Simulation summary

Crystal; Space group; Functional; Remark; Formation energy referenced to the F-43m phases of VFeSb and VFeBi [meV atom⁻¹]
BiFe2V2Sb; P-4m2; TPSS; doubtful: it includes the strain energy of another functional's geometry; 5.432